First-principles data

| crystal | symmetry | system | functional | remark | result |
|---|---|---|---|---|---|
| Hf2N2O | I4/mmm | - | DD-r²SCANH | - | calculated band gap 3.72 eV |
| ordered InSe0.25S0.75 | Cm | biaxially strained by +1% in the (100) plane | r²SCAN50 | - | calculated smallest direct gap 3.465 eV |
| ordered ZnS0.75Se0.25 | I4/mmm | - | PBEsol | - | lowest optical phonon at the zone centre (negative if imaginary) 41.67 cm⁻¹ |
| Rh3Ca2As | R-3m | biaxially strained by +0.5% in the (0001) plane | r2SCAN | without LO-TO splitting | highest zone-center phonon frequency 263 cm-1 |